Simulation summary

- single F-for-O substitution in a low-density model of amorphous InGaZnO4 at 4.75 g/cm³, charge -1, as a fluoride ion, with two electrons trapped near it, with F bonded to Zn at 2.13 Å, In at 2.24 Å, In at 2.45 Å: r2SCAN (remark: a learned potential made the glass) highest harmonic vibrational frequency of the defect atoms (host fixed) 288 1/cm, Bader charge of that F -0.81 e